Calculated properties

formula & symmetry & case & functional & remark & result \\
\hline
GaBNP & Pmn2$_1$, no. 31 & manganese-for-boron substitution (Mn$_{\mathrm{B}}$), 1-in-8 replacement & DFT-LDA & - & net spin moment of the cell 2 μB; largest spin moment on one atom 1.776 μB \\
GeSb2Se2Te2 & R3m & - & rev-vdW-DF2 & without LO-TO splitting & top optical phonon 181 cm⁻¹ \\